{"compound": "interstitial H in amorphous In-Ga oxide (In:Ga = 1:2)", "system": "180-atom sample no. 4", "method": "r2SCAN + transition-state theory", "remark": "a learned potential made the glass; the activation energy is too high, to judge by measurements", "lg(D / cm² s⁻¹) at 100 °C for q = +1": -20.9, "lg(D / cm² s⁻¹) at 200 °C for q = +1": -16.8, "lg(D / cm² s⁻¹) at 300 °C for q = +1": -14.1, "lg(D / cm² s⁻¹) at 400 °C for q = +1": -12.3}
{"compound": "interstitial hydrogen in low-density amorphous InGaZnO4 (4.75 g/cm³)", "system": "mean value over samples", "method": "DD-PBE0 + transition-state theory with r2SCAN prefactors", "remark": "a learned potential made the glass; the activation energy is too high, to judge by measurements", "lg(D / cm² s⁻¹) at 100 °C for q = +1": -21.1, "lg(D / cm² s⁻¹) at 200 °C for q = +1": -17.0, "lg(D / cm² s⁻¹) at 300 °C for q = +1": -14.3, "lg(D / cm² s⁻¹) at 400 °C for q = +1": -12.4}